DFT results

tantalum at the coincidence-lattice interface between Rh(111) and the N-terminated (000-1) face of wurtzite-structure AlN, lowest-energy site, one solute atom per 0.75 nm², 4:3 surface unit cell match, twist angle 30°, AlN strain -0.1% and -0.1% by DFT (r2SCAN) (remark: an idealized interface, with no sites tried inside the AlN) => solute-to-nearest-N distance for the Ta solute 2.31 Å, solute-to-nearest-Rh distance for the Ta solute 2.61 Å, solute-to-nearest-Al distance for the Ta solute 2.89 Å, net atomic charge of the Ta solute (Bader) 1.87 e, Hirshfeld magnetic moment of the Ta solute 0.00 μ_B, site volume of the Ta solute from Voronoi tessellation 13.1 Å^3